- α-cristobalite SiO₂(101) at a coverage of 4.9 NH₂ nm⁻², band of the antisymmetric C-H stretch of CH3 bonded to N (the higher in wavenumber of 2 such; 2 modes per cell) at the reacting site after the step N-H* + Hf(NEtMe)4 → N-Hf(NEtMe)3* + HNEtMe, 1.6 nm² cell: r2SCAN+rVV10 (remark: one of several forms of this termination; the product may have lower forms) average length of the stretching bonds 1.095 angstrom, bond-projected interatomic force constant in Cartesian coordinates 29.2 eV/Å², band composition (share of the assigned motion) 70 %
- clean Si(001)-2×1, band of the symmetric Si-H stretch of SiH3 bonded to Si (one mode per cell) at the reacting site after the step SiH4(g) → SiH3* + H* (at the two atoms of one dimer (bare Si and bare Si)), 2.4 nm² cell: rev-vdW-DF2 (remark: the product may have lower forms) average length of the stretching bonds 1.498 angstrom